Calculated properties

The band of the bend of OH bonded to Si (the highest in wavenumber of 3 such; one mode per cell) at the reacting site after the step O-H* + SiPh(OMe)3 → O-SiPh(OMe)2* + MeOH on α-cristobalite SiO₂(101) surface with 4.9 single silanol groups per nm² (1.6 nm² cell) was studied in r²SCAN+rVV10 (remark: not checked against measurements; the product may have lower forms), where its IR band intensity per simulation cell (electric field along the surface normal) equals 6.9 km/mol.